Simulation summary

A C atom (in C12H21O5Ti; bonded to 3 H and O; one of 2 alike) of the adsorbed product of the step O-Ti(C5Me5)(OMe)2* + O3 → O-Ti(OMe)2(C5Me5O3)* (earlier: Ti(C5Me5)(OMe)3 binds at O-H and loses OMe as MeOH) on hydroxylated α-cristobalite SiO2(101) (single silanols, 4.9 OH/nm²) (areal coverage of 0.61 per square nanometer) was studied in HSE06 ΔSCF on r2SCAN+rVV10 geometries (remark: not checked against measurements; the product may have lower forms), where its core-level C 1s binding-energy shift (relative to C bonded to 3 H and O in gaseous Ti(C5Me5)(OMe)3) equals 0.41 eV. Within DFT (r2SCAN), boron substituting for silicon paired with boron substituting for silicon in 3C-carborundum (3C polytype, charge -1, Cs symmetry, atom: the defect's B with the longer distance to its nearest C, with 4 C as neighbours) is found to have an on-site force constant (stiffest axis, with all other atoms held) of 19.1 eV/Å², an on-site force constant (middle axis, with all other atoms held) of 15.4 eV/Å² and an on-site force constant (softest axis, with all other atoms held) of 11.7 eV/Å². one extra Sn atom in carbon-doped silicon oxide (SiCOH) with a 1:3 methyl-to-Si ratio (charge +2 e, most stable site in each amorphous cell, cell-averaged) was studied in DFT (r2SCAN) (remark: the glass is a bond-switching model), where its Bader charge of Sn equals 1.55 e and its net spin moment equals 0.0 μB. LuPdGe (lutetium palladium germanide) [Imm2, #44] (r2SCAN-optimized geometry with lattice parameters a < c < b) was studied in r2SCAN + Boltzmann transport with a constant mean free path (remark: this method missed its lab check; so anisotropic that a polycrystal's value can lie far from the mean), where its apparent carrier density from the size of the mean Hall coefficient at 295 K equals 1.45 ×10²² cm⁻³ and its Hall mobility at 295 K per nm of mean free path equals 1.65 cm²/(V s). A Zn atom (bonded to 4 O; 3.20 Å from the defect) at an O vacancy (charge +2; the missing O was bonded to 1 Ga and 3 Zn; nearest metals Zn at 2.2 Å, Zn at 2.3 Å, Zn at 2.3 Å, Ga at 2.7 Å and Zn at 3.2 Å) in a-InGaZnO (In:Ga:Zn = 1:1:2) was studied in LAK on r2SCAN geometries (remark: such values missed their lab check; a learned potential made the glass), where its quadrupole coupling C_Q of ⁶⁷Zn equals -26.5 MHz. Within DFT (r2SCAN), silicon substituting for oxygen in ordered Mg0.5Zn0.5O [Pmc21, #26] (ordered alloy, substitution at a 2a site surrounded by 2 magnesium and 2 zinc atoms, on average 1.98 Å away) (remark: this charge state isn't settled) is found to have a Bader charge of the Si atom (defect charge 0) of 2.12 e. Within ωB97M-V/C-PCM//B3LYP-D4, the reaction of Si(OH)3(OSc(OH)2(H2O)) with H2O2 in water to yield Sc(OH)2(OOH)(H2O) and Si(OH)4 (solutes in molecular (undissociated) form, 1 M in pure water, implicit solvation only) (remark: checked against only a few measurements) is found to have a Gibbs energy of reaction at 25 °C of 8.7 kJ/mol. Within DD-PBE0 on HSE06 geometries, zirconium substituting for aluminum paired with zirconium substituting for aluminum in aluminium nitride (AlN) (charge +1, spin 1/2, about Cs symmetry, nucleus: Zr with 4 N at 2.04 to 2.09 Å, part of the defect and with the most spin, mean of 2 alike) is found to have a net spin on the atom (in its Voronoi cell) of 0.298 electrons. Within RPBE//rev-vdW-DF2, the reaction CHCHCCHCHCHCO* → CHCHCHCCHCH* + CO* on Rh(100) (remark: not checked against measurements) is found to have a reaction energy (each species adsorbed separately) of -0.61 eV. Antimony substituting for carbon in niobium(IV) carbide (NbC) [Fm-3m, #225] was studied in DFT (r2SCAN) (remark: not checked against measurements), where its solution energy (against bulk Sb and diamond) equals 7.16 eV. A Sn atom (bonded to 4 N) of intact adsorbed Sn(NMe2)4 on bare (100) face of TiN (areal coverage of 0.86 per square nanometer) was studied in r2SCAN ΔSCF on r2SCAN+rVV10 geometries (remark: its lab check passed, but had no case like this; its calibration, in a metal, may not carry over; at best metastable, as a reacted form is lower), where its core-level Sn 3d5/2 binding energy (from the Fermi level, calibrated to one measured line) equals 486.93 eV. Within harmonic transition-state theory on r2SCAN+rVV10//rev-vdW-DF2, the reaction RuCl2(CO)3* → RuCl2(CO)2* + CO* on Ru/Si-terminated CsCl-type RuSi(110) precovered with 5.1 Cl per nm² (in-plane cell area 0.97 nm²) (remark: the same calculation in rev-vdW-DF2 missed its lab check on clean surfaces' barriers; the surface itself rearranges; an adsorbed state may be short-lived; the saddle has no imaginary mode on a rigid slab; the layer rearranges into a higher form than its reference, and a lower one may exist; may be too fast, as any rise to the separated fragments isn't counted) is found to have a log10 of the forward rate constant in s⁻¹ (200 °C) of 5.5, a log10 of the forward rate constant in s⁻¹ (300 °C) of 6.7 and a log10 of the forward rate constant in s⁻¹ (400 °C) of 7.5.